1. Al2FeRh3 in P4/mmm: optPBE-vdW transverse speed of sound in a polycrystal 3.199 km/s, elastic Debye temperature 445.8 K
2. SiN3Cl in P21/m: DFT-PBEsol bulk modulus 6 GPa
3. NbPt6Sn in P4/mmm: DFT-PBEsol formation energy -0.5 eV/atom
4. ClLuMoO4 in P-1: DFT-PBEsol formation energy -2.5 eV/atom
5. Na2YAgI5Br in P1: DFT-PBEsol density 4.348 g/cm³, mean distance to the nearest neighbour 2.801 Å, lattice constant a 7.678 Å, lattice constant b 7.680 Å, lattice constant c 8.287 Å, mean distance from I to its nearest neighbour 2.814 Å
6. B3AlN2As2 in Cm: DFT-HSE06 calculated band gap 0.4 eV
7. aluminum thiophosphate (AlPS4) in I-4, under biaxial strain of +1% in the (001) plane: DFT-HSE06 calculated band gap 3.6 eV
8. In2GaN3 in Pm: DFT-HSE06 mean distance from Ga to its 4 nearest neighbours 1.991 Å
9. NaAg3TiSe4 in P-43m: HISS calculated band gap 2.5 eV
10. C5HfSi2Ta2 in P3m1: DFT-PBEsol volume 13 Å³/atom
11. Ta2VMnCo2 in C2/m: DFT-PBEsol lowest optical phonon at the zone centre (negative if imaginary) 116.6 cm⁻¹
12. calcium cyanamide (CaCN2) in P63/mmc: HSE06+BSE binding energy of the lowest direct exciton 0.572 eV, refractive index at 589 nm with excitons 1.936
13. potassium lanthanum sulfide (KLaS2) in R-3m, under uniaxial strain of -3% in the [1-100] direction: PBEsol+D3 (remark: without LO-TO splitting) highest zone-center phonon frequency 248 cm-1
14. AlMo in Fd-3m: r2SCAN+SOC calculated band gap 0.0 eV
15. At2BaCdH2O2 in Cm: DFT-PBEsol static dielectric constant 10
16. MgPt2ScY in I-4m2, under biaxial strain of +1% in the (001) plane: DFT-r2SCAN (remark: without LO-TO splitting) highest zone-center phonon frequency 337 cm-1
17. Si5C in P-6m2, -2% uniaxial strain along [1-100]: DFT-PBEsol lowest optical phonon at the zone centre (negative if imaginary) 63.06 cm⁻¹
18. L10 CoPt in P4/mmm, under uniaxial strain of -1.2% in the [110] direction: MACE-MPA-0 (machine-learned potential) (remark: without LO-TO splitting) highest zone-center phonon frequency 192 cm-1
19. CuAl2-type NiTa2, under biaxial strain of +3% in the (001) plane, other dimensions fixed: PET-MAD-S 1.6 (machine-learned potential) (remark: without LO-TO splitting) highest zone-center phonon frequency 305 cm-1
20. Cu4NiTa in F-43m: r2SCAN+rVV10 volume 12 Å³/atom
21. Na2MgZrTe4 in P2/m: DFT-r2SCAN (remark: doubtful) mean electron effective mass 0.33 m_e
22. CaMgS2 in P4/mmm: GLLB-SC hole mass (harmonic mean over directions) 0.567 m_e
23. ClHORb2 in P21/m: r2SCAN+D3(BJ)-ATM volume 24 Å³/atom
24. Rb2Li2CaZnSe4 in C222, +2.25% shear strain between [010] and [001]: PBEsol+D3(BJ) energy relative to the unstrained cell 0.435 meV/atom, shear stress 0.251 GPa